Within DD-RSH-CAM, substitutional F on the O site in Zn₄P₆ON₁₂ (space group I-43m) (remark: further charges may be stable) is found to have a (+/-) charge transition level above the VBM of 4.03 eV and a (+/-) charge transition level below the CBM of 1.66 eV.
Substitutional As on the Se site in wurtzite magnesium selenide was studied in r²SCAN+rVV10 with HSE06 band edges, where its ZPL (e⁻ capture at q = 0) equals 2.13 eV, its relaxation energy for electron capture in charge state 0 equals 0.55 eV, its mean phonon energy ħω for electron capture at q = 0 equals 32 meV, its lower limit of the Huang-Rhys parameter for electron capture at q = 0 equals 17.1, its classical electron capture barrier for charge state 0 equals 1.12 eV and its emission maximum assuming radiative electron capture by a center of charge 0 equals 1.57 eV.
The (100) surface of Zr₉Pt₁₁ (space group I4/m) (terminated by Zr over Zr and 2 Pt and, on the other side, terminated by ZrPt₃ over Zr) was studied in r²SCAN, where its mean surface energy γ equals 1.92 J/m² and its tensile surface stress averaged over both faces and all in-plane directions equals 1.6 N/m.
Within r²SCAN+rVV10, ordered Hf₀.₂₅Zr₀.₇₅Se₂ (space group R-3m) is found to have an exfoliation energy of 16.6 meV Å⁻², an energy cost per atom of exfoliating a layer of 68 meV/atom, an exfoliation energy from a more stable stacking of 18.9 meV Å⁻² and a depth of the monolayer valence band maximum below the vacuum level of 5.96 eV.
Within HSE06, substitutional Pm on the Ba site in scheelite-type barium molybdate (space group I4₁/a) (remark: further charges may be stable; 4f levels left out) is found to have a (+/0) charge transition level above the VBM of 4.98 eV and a (+/0) charge transition level below the CBM of 0.60 eV.
Li/Ta site exchange in lithium tantalate (space group P-1) (charge: 0) was studied in r²SCAN, where its defect formation energy E_form of a closely spaced antisite pair equals 2.25 eV.
Substitutional Al on the Ti site in ordered BaZr₀.₅Ti₀.₅O₃ (space group Fm-3m) was studied in HSE06, where its (+/-) charge transition level above the VBM equals 0.58 eV and its (+/-) charge transition level below the CBM equals 3.29 eV.
The (101) surface of SrZnBi₂ (space group I4/mmm) (terminated by a half layer of Bi over Bi and Zn) was studied in r²SCAN+rVV10, where its azimuthally averaged tensile surface stress equals 0.6 N/m.
Within r²SCAN+rVV10, Ag₃PdBr₈ (space group R-3m) is found to have a magnetic moment of 0.1 μB/atom.
Within r²SCAN+rVV10 with HSE06 band edges, interstitial Li in 2H-tungsten disulphide is found to have a (+/0) charge transition level above the VBM of 1.50 eV and a (+/0) charge transition level below the CBM of 0.08 eV.
Within r²SCAN with HSE06 band edges, Mg on Al's site in GaAl3N4 (space group P-43m) (remark: further charges may be stable) is found to have a ZPL (e⁻ capture at q = 0) of 3.51 eV, a relaxation energy for electron capture in charge state 0 of 0.57 eV, a mean phonon energy ħω for electron capture at q = 0 of 72 meV, a lower limit of the Huang-Rhys parameter for electron capture at q = 0 of 7.8, a classical electron capture barrier for charge state 0 of 3.84 eV and an emission maximum assuming radiative electron capture by a center of charge 0 of 2.95 eV.
Within HSE06, substitutional N on the O site in lead sesquioxide (space group R-3) is found to have a (3+/2+) charge transition level above the VBM of 0.09 eV, a (3+/2+) charge transition level below the CBM of 2.19 eV, a (0/-) charge transition level above the VBM of 0.86 eV and a (0/-) charge transition level below the CBM of 1.42 eV.
A neutral Y vacancy defect in orthorhombic yttrium trifluoride (space group Pnma) (in the yttrium-rich limit) was studied in r²SCAN, where its E_form equals 21.1 eV.
An O interstitial in K₃MnCrO₈ (space group R3m) was studied in r²SCAN with HSE06 band edges, where its (+/0) charge transition level above the VBM equals 0.89 eV and its (+/0) charge transition level below the CBM equals 1.16 eV.
The (001) surface of titanium (space group Cmcm) (terminated by Ti over Ti) was studied in r²SCAN, where its azimuthally averaged tensile surface stress equals 0.1 N/m.
Within r²SCAN+rVV10 with HSE06 band edges, an As vacancy defect in ordered GaSb₀.₅As₀.₅ (space group I-42d) (in the growth environment that most promotes this defect) is found to have a defect formation energy at mid-gap of 2.05 eV.
Within r²SCAN, a random alloy of Sn0.381Ti0.619O2 (space group P42/mnm) is found to have a cell volume per atom of 11 Å³ per atom.
S diffusing interstitially in Tl₃TaS₄ (space group I-43m) (path: the easiest) was studied in HSE06 on a learned potential's paths, where its barrier height for migration equals 0.50 eV.
The (001) surface of Y₃In₅ (space group Cmcm) (terminated by YIn₃ over In) was studied in r²SCAN, where its electron work function equals 3.8 eV.
Within r²SCAN with HSE06 band edges, substitutional Si on the N site in molybdenum dinitride (space group P6₃/mmc) (equilibrated with the crystal's decomposition phases) is found to have a defect formation energy at mid-gap of 6.39 eV.
Within r²SCAN with HSE06 band edges, an O vacancy defect in calcium ferrite-type magnesium aluminum oxide (direct coordinates 0.09 0.25 0.57, Wyckoff symbol 4c) (remark: further charges may be stable) is found to have an unpaired electron count at charge +2 of 0.00, an unpaired electron count at charge +1 of 1 and an unpaired electron count at charge 0 of 0.00.
Within r²SCAN with HSE06 band edges, substitutional Mg on the Li site in Li₅ReO₆ (space group C2/m) (Wyckoff position 4g (0, 0.32, 0)) (remark: further charges may be stable; Its formation energy is below zero at every Fermi level, so either the crystal takes up this defect in bulk, or a competing phase that would limit it isn't listed) is found to have an E_ZPL (hole capture, initial charge 0) of 2.68 eV, a relaxation energy for hole capture in charge state 0 of 0.87 eV, a mean phonon energy ħω for hole capture at q = 0 of 82 meV, a Huang–Rhys factor S (lower bound, hole capture, q = 0) of 10.7, a classical NMP hole-capture barrier (initial charge state 0) of 0.94 eV and a luminescence band maximum for radiative capture of a hole by the defect with charge 0 of 1.81 eV.
Within r²SCAN, Ho₂ReC₂ (space group Pnma) is found to have a Re–C nearest-neighbor distance of 1.91 Å and a Ho–C nearest-neighbor distance of 2.47 Å.
Zn on Se's site in zinc-blende ZnSe (space group F-43m) was studied in r²SCAN with HSE06 band edges, where its unpaired electron count at charge +2 equals 0.00, its unpaired electron count at charge +1 equals 1, its unpaired electron count at charge 0 equals 0.00 and its unpaired electron count at charge -1 equals 1.
An O antisite on the F site in SbOF₃ (space group P-1) (2i site, fractional coordinates 0.23, 0.56, 0.52, in equilibrium with the competing phases the host would decompose into) was studied in r²SCAN+rVV10 with HSE06 band edges (remark: further charges may be stable), where its defect formation energy at mid-gap equals 1.25 eV.
Ag3MnBr8 (space group C2/m) was studied in r²SCAN+U+rVV10, where its magnetic moment equals 0.0 μB/atom.
Within r²SCAN+rVV10 with HSE06 band edges, F on S's site in InSb2S4Cl (space group C2/m) (site 4i at 0.29 0 0.65, in the growth that favours it most) is found to have a defect formation energy at mid-gap of 0.15 eV.
Substitutional Si on the Sb site in Ba₂DySbO₆ (space group Fm-3m) was studied in r²SCAN with HSE06 band edges (remark: further charges may be stable), where its ZPL (e⁻ capture at q = 0) equals 4.21 eV, its relaxation energy for electron capture in charge state 0 equals 1.22 eV, its mean phonon energy ħω for electron capture at q = 0 equals 59 meV, its lower limit of the Huang-Rhys parameter for electron capture at q = 0 equals 20.7, its classical electron capture barrier for charge state 0 equals 1.85 eV and its emission maximum assuming radiative electron capture by a center of charge 0 equals 3.00 eV.
The (100) surface of Ba₂As₂S₅ (space group Pca2₁) (terminated by S (out of AsS) over As (out of AsS) and S, from the bulk band edges) was studied in r²SCAN+rVV10, where its electron affinity χ equals 4.0 eV.
Zn vacancy in Cd2ZnS3 (space group Imm2) was studied in r²SCAN with HSE06 band edges (remark: further charges may be stable), where its emission FWHM at room temperature for electron capture in charge state -1 equals 0.39 eV.
The (100) surface of Co₃ZnGa₂ (space group P4/mmm) (terminated by a half layer of ZnGa₂ over 3 Co) was studied in r²SCAN, where its electron work function equals 4.3 eV.
The (10-1) surface of La2ScCrS6 (space group P21/c) (ending in S over S and S) was studied in r²SCAN, where its height of occupied surface states above the valence-band maximum (VBM) equals 0.14 eV and its azimuthally averaged tensile surface stress equals 0.7 N/m.